Simulation summary

Task: estimate the DFT-HSE06 result for CaNi2P2 (I4/mmm) (remark: not checked against measurements).
Answer: product ρλ of resistivity and mean free path (constant mean free path, along a) 13.5 ×10⁻¹⁶ Ω m², product ρλ of resistivity and mean free path (constant mean free path, along c) 10.8 ×10⁻¹⁶ Ω m² and product ρλ of resistivity and mean free path (constant mean free path, averaged over directions) 12.5 ×10⁻¹⁶ Ω m²

Q: What does PBEsol (partly with r2SCAN force constants) + T-matrix and Boltzmann transport give for Zn incorporated on the Be sublattice (ZnBe) in bromellite (beryllium oxide) (q = -2, defect density 1×10²⁰ cm⁻³, RTA at 300 K, without phonon-carrier scattering) (remark: the same calculation in r2SCAN missed its lab check on dopants that give free carriers; the defect's scattering is probably a little low)?
A: The phonon frequency (below which 50% of the heat is carried) is 8.5 THz and the phonon mean free path (below which 50% of the heat is carried) is 28 nm.

Q: What does LAK on r2SCAN geometries give for a Ga atom (bonded to 5 O at 1.88 to 2.06 Å) in amorphous Ga2O3 (a-Ga2O3) (non-defective cell, melt-quench realization 4) (remark: such values missed their lab check; a learned potential made the glass)?
A: The quadrupole coupling C_Q of ⁷¹Ga is 17.2 MHz.

Task: estimate the ωB97M-V//ωB97X-D3(BJ) (ωB97X-V for some structures) result for the gas-phase protolysis Ru(C2H5)Cp(CO)2 + HCl → Ru(C2H5)Cl(CO)2 + CpH (remark: this method missed its lab check on activation energies; part of the path wasn't followed, so the barrier may be higher; a lower saddle may exist).
Answer: activation enthalpy at 298 K (from separated reactants, singlet path) 132.6 kJ/mol